DFT results

ZrSi₂ (zirconium silicide) in #63, He hopping between interstitial positions, at the highest saddle for diffusion along [001], He next to 2 Zr and 4 Si | r²SCAN | q_Bader(He) -0.15 e | Bader atomic volume of helium 3.8 Å³
TiSi in Pnma, interstitial He, most stable site, He next to 4 Ti and 2 Si | r²SCAN | q_Bader(He) -0.16 e | Bader atomic volume of helium 4.1 Å³
SiC in P63mc, interstitial He at the triple Shockley stacking fault (5,3) on (0001), 4H polytype, Zhdanov numbers counted towards the Si face, charge 0 | r2SCAN (VASP) | He Bader charge (lowest site near the fault's middle) -0.1 e | minimum He–Si separation, lowest-energy site near the fault center 2.009 Å
TiC (titanium carbide) in #225, He trapped at a vacancy of Ti, He next to 5 Ti and 14 C, host C displaced off the lattice sites | r²SCAN | q_Bader(He) -0.10 e | Bader atomic volume of helium 5.8 Å³
Ir in #225, cleavage through a sheet of interstitial He in the (111) plane, 3.91 He per nm² or 1 per 4 primitive cells of the plane, neutral cell, cut between atomic planes 2.22 Å apart, with He in the crystal before cleaving | r²SCAN | q_Bader(He) -0.09 e | nearest He–Ir separation 1.757 Å | out-of-plane expansion at the sheet 0.30 Å
HfN (hafnium nitride) in #225, He trapped at a vacancy of N, He next to 3 Hf and 3 N | r²SCAN | q_Bader(He) -0.14 e | Bader atomic volume of helium 3.8 Å³